Task: estimate the DFT (PBEsol) result for Cu2AgCo [Pmm2].
Answer: cell parameter a 2.562 angstrom, unit-cell parameter b 4.239 angstrom and c 4.634 angstrom

Q: What does r2SCAN meta-GGA give for F substituting for O (next to 1 Hf and 2 Ti) in Ti3Hf3N4O6 [Amm2] (1 in 18)?
A: The cell parameter a is 10.22 angstrom, the unit-cell parameter b is 3.948 angstrom, the c is 10.14 angstrom, the average distance from the dopant site to its 3 nearest neighbors is 2.174 angstrom and the volume change per atom is 0.501 %.

Q: What does DFT (PBEsol) give for S substituting for Sb (next to 1 Al and 3 Ga) in AlGaInSb3 [P3m1] (1 in 12)?
A: The cell parameter a is 4.432 angstrom, the c is 10.70 angstrom, the average distance from the dopant site to its 4 nearest neighbors is 2.536 angstrom and the volume change per atom is -1.697 %.

Task: estimate the PBE+D3(BJ) result for Mo3WS5Se3 [Pm].
Answer: cell parameter a 5.530 angstrom, unit-cell parameter b 3.198 angstrom and c 12.39 angstrom

Q: What does DFT (PBEsol) give for ordered Ta0.5Nb0.5C [R-3m]?
A: The cell parameter a is 3.144 angstrom and the c is 15.40 angstrom.

Task: estimate the DFT (PBEsol) result for a (110) film of cadmium selenide (about 9 Å thick).
Answer: cell parameter a 4.306 angstrom, unit-cell parameter b 6.090 angstrom, ⟨dNN⟩ 2.590 angstrom and distance between the outermost atomic planes 6.904 angstrom

Task: estimate the DFT (PBE) result for ordered Sn0.5Ge0.5 [P2_1/m].
Answer: cell parameter a 7.628 angstrom, unit-cell parameter b 4.398 angstrom, c 10.75 angstrom, mass per unit volume 5.287 g/cm³, ⟨dNN⟩ 2.627 angstrom and angle β between the conventional lattice vectors a and c 90.11 °

Task: estimate the DFT (PBEsol) result for Ga substituting for Ge (site 3 of 4) in GeSi2 [P3m1] (25% Ga).
Answer: cell parameter a 3.875 angstrom, c 19.42 angstrom, average distance from the dopant site to its 4 nearest neighbors 2.477 angstrom and volume change per atom 0.234 %

Q: What does DFT (PBEsol) give for ordered Sn0.2Si0.8C [R3m]?
A: The cell parameter a is 3.179 angstrom, the c is 39.09 angstrom, the mass per unit volume is 4.237 g/cm³, the ⟨dNN⟩ is 1.900 angstrom and the mean Sn–neighbor distance (4 nearest neighbors) is 2.087 angstrom.

Task: estimate the DFT (PBEsol) result for Au substituting for Ni in yttrium nickel borocarbide [I4/mmm] (25% Au).
Answer: cell parameter a 3.561 angstrom, c 10.66 angstrom, average distance from the dopant site to its 4 nearest neighbors 2.266 angstrom and volume change per atom 6.740 %

Q: What does DFT-LDA give for PdPtGeSi [Pm]?
A: The cell parameter a is 5.650 angstrom, the unit-cell parameter b is 3.544 angstrom and the c is 6.015 angstrom.

Task: estimate the DFT (PBE) result for Ge substituting for Al (3-fold site) in Al2CS [R3m] (7.14% Ge).
Answer: cell parameter a 3.442 angstrom, c 18.33 angstrom, average distance from the dopant site to its 3 nearest neighbors 1.994 angstrom and volume change per atom -0.219 %